wendwilsonite (Ca2Mg(AsO4)2·2H2O) / r²SCAN / nearest neighbours (H–O) 0.99 Å / nearest neighbours (As–O) 1.67 Å / nearest neighbours (Mg–O) 2.05 Å / nearest neighbours (Ca–O) 2.35 Å